{"compound": "CaGe2", "space_group": "No. 164", "system": "neutral Ca vacancy (VCa) (8-fold site), periodic cell with 36 atoms", "method": "r2SCAN+SOC", "DOS within ~0.4 eV of E_F [states/eV per atom]": 0.143}
{"compound": "GaAl2BP4", "space_group": "No. 156", "system": "neutral B vacancy (VB), periodic cell with 32 atoms", "method": "HSE06", "remark": "doubtful: the cell, or its vacuum, may be too small for this result", "theoretical widest gap in the density of states around E_F [eV]": 0.606, "theoretical E_LUMO − E_HOMO [eV]": 0.606}
{"compound": "Y3InO", "space_group": "No. 194", "system": "neutral In vacancy (VIn), periodic cell with 30 atoms", "method": "PBEsol", "DOS within ~0.4 eV of E_F [states/eV per atom]": 0.969}
{"compound": "Co3Ni", "space_group": "R-3m", "system": "(11-20) surface, 6.1 Å film", "method": "vdW-DF-C09", "remark": "doubtful: it includes the strain energy of another functional's geometry", "surface formation energy [J/m2]": 3.29}
{"compound": "YbCu2Si2", "system": "film with its surfaces parallel to the (100) planes, approximately 8 Å thick, with Ag on the outermost Cu sites", "method": "r2SCAN", "DOS within ~0.2 eV of E_F [states/eV per atom]": 0.389}
{"compound": "H2NiSeO5", "space_group": "No. 15", "system": "neutral O vacancy (VO) (next to 2 H), periodic cell with 36 atoms", "method": "rSCAN", "net spin magnetisation per cell [Bohr magnetons]": 8, "largest local magnetic moment (spin contribution) [Bohr magnetons]": 1.697}
{"compound": "NbMoN2", "space_group": "No. 51", "system": "neutral N vacancy (VN) (next to 2 Mo and 4 Nb), periodic cell with 32 atoms", "method": "r2SCAN+D3(BJ)", "DOS within ~0.4 eV of E_F [states/eV per atom]": 0.415}
{"compound": "BeB2C2", "space_group": "No. 59", "system": "substitutional Hg impurity at the B site (HgB) (site 3 of 3), site fraction 1/16", "method": "LDA", "remark": "doubtful: it includes the strain energy of another functional's geometry", "substitutional energy [eV]": 8.03}
{"compound": "TaPd9Sb2", "space_group": "No. 123", "system": "substitutional Zn impurity at the Pd site (ZnPd) (site 1 of 4), doped with 11.1% zinc", "method": "LDA", "DOS within ~0.4 eV of E_F [states/eV per atom]": 0.833}
{"compound": "TiTaMoAl", "space_group": "No. 99", "system": "substitutional Nb impurity at the Ta site (NbTa), site fraction 1/8", "method": "r2SCAN", "substitutional energy [eV]": -0.02}
{"compound": "MgVO3", "space_group": "Cmcm", "system": "(010) surface, 10.1 Å film", "method": "LDA", "largest local magnetic moment (spin contribution) [Bohr magnetons]": 1.131}
{"compound": "MgZrO3(10-11) surface", "space_group": "No. 148", "system": "8.8 Å thick layer", "method": "r2SCAN", "ionization energy [eV]": 6.58}